DFT results

1. H_ad–Mn_Mo complex, free-standing 2H-phase MoSe2 single layer: HSE06 hybrid DFT (remark: the same atoms are lower as another defect; such sites, shapes and spins missed their lab check) d(Mn–Se) to the nearest neighbour at q = +1 2.42 Å, net Bader charge of Mn in the +1 charge state 0.99 e, d(H–Se) to the nearest neighbour at q = +1 1.48 Å, z(H) − z(outer atomic plane), charge state q = +1 1.21 Å, net Bader charge of H in the +1 charge state -0.06 e, d(Mn–Se) to the nearest neighbour at q = 0 2.41 Å
2. B1 lead monoselenide, interstitial Mn atom (Mn(i)): r²SCAN+rVV10 Mn–Se nearest-neighbour bond length for charge +2 2.55 Å